Computed values

At the r2SCAN level, V₂Ni₆Rh [C2/m] shows a 400–700 nm absorption cross section per volume of a sphere in water in the small-particle limit of 7.8 μm²/μm³ and a 700–1350 nm absorption cross section per volume of a sphere in water in the small-particle limit of 2.4 μm²/μm³. According to r2SCAN, Sc₆CBi₂ [Fm3̄m] has a 400–700 nm absorption cross section per volume of a sphere in water in the small-particle limit of 14 μm²/μm³ and a 700–1350 nm absorption cross section per volume of a sphere in water in the small-particle limit of 9.2 μm²/μm³. At the r2SCAN+rVV10 level, SnAsN [P2₁/c] shows a 400–700 nm absorption cross section per volume of a sphere in water in the small-particle limit of 12 μm²/μm³ and a 700–1350 nm absorption cross section per volume of a sphere in water in the small-particle limit of 5.8 μm²/μm³. At the r2SCAN+rVV10 level, Ag₂Sb₃Te₃Se₂ [I4/mmm] shows a 400–700 nm absorption cross section per volume of a sphere in water in the small-particle limit of 15 μm²/μm³ and a 700–1350 nm absorption cross section per volume of a sphere in water in the small-particle limit of 2.9 μm²/μm³. According to r2SCAN, Sc₃Rh₄As₄ [Immm] has a 400–700 nm absorption cross section per volume of a sphere in water in the small-particle limit of 12 μm²/μm³ and a 700–1350 nm absorption cross section per volume of a sphere in water in the small-particle limit of 5.1 μm²/μm³. According to r2SCAN, LuSn₂ [Cmcm] has a 400–700 nm absorption cross section per volume of a sphere in water in the small-particle limit of 15 μm²/μm³ and a 700–1350 nm absorption cross section per volume of a sphere in water in the small-particle limit of 4.5 μm²/μm³. At the r2SCAN level, YMg₉Zn₂ [I4₁/amd] shows a 400–700 nm absorption cross section per volume of a sphere in water in the small-particle limit of 11 μm²/μm³ and a 700–1350 nm absorption cross section per volume of a sphere in water in the small-particle limit of 2.5 μm²/μm³. At the r2SCAN level, Ag₂Ga₃Al₃ [C2/m] shows a 400–700 nm absorption cross section per volume of a sphere in water in the small-particle limit of 5.7 μm²/μm³ and a 700–1350 nm absorption cross section per volume of a sphere in water in the small-particle limit of 1.6 μm²/μm³.